Hf3Ti3TeS5Se6 (P31m) (middle pair) was studied in r2SCAN meta-GGA (remark: doubtful: it includes the strain energy of another functional's geometry), where its energy change ΔE on forming the pair from isolated defects equals -0.499 eV.
hexagonal TiRhAs (P-62m) was studied in HSE06 hybrid DFT, where its density of states within about 0.2 eV of the Fermi energy equals 0.352 states/eV per atom.
Within EAM (force field), tetragonal TiTaCu (100) (P4/nmm) (8.0 Å slab) is found to have a γ$_{surf}$ of 1.88 J m⁻².
Within HSE06 hybrid DFT, a neutral H interstitial in AuCoO2 (P63/mmc) (32-atom cell) is found to have a theoretical electronic gap between occupied and empty levels of 0.000 eV.
trigonal CoNiCu$_{2}$ (P3m1) was studied in SevenNet-l3i5 (machine-learned potential), where its elastic tensor component C$_{44}$ equals 43.97 GPa and its Poisson's ratio ν$_{H}$ in the Hill approximation equals 0.363.
Within HISS, rhombohedral Li$_{4}$BaAs$_{2}$ (R-3m) is found to have a theoretical minimum direct energy gap of 2.075 eV and a reciprocal of the direction-averaged inverse hole effective mass of 0.409 m_e.
H incorporated on the O sublattice (site 1 of 2) in orthorhombic aluminum(III) oxide (Pbcn) (1-in-24 replacement) was studied in mBEEF, where its net spin magnetic moment per cell equals 0.999 μ_B and its maximum site-projected spin moment equals 0.098 μ_B.
Neutral antisite Pd on the Pt sublattice in monoclinic Ba$_{8}$Pt$_{2}$Pd$_{3}$ (C2/m) (26-atom supercell) was studied in r2SCAN+SOC, where its density of states within about 0.4 eV of the Fermi energy equals 0.525 states/eV per atom.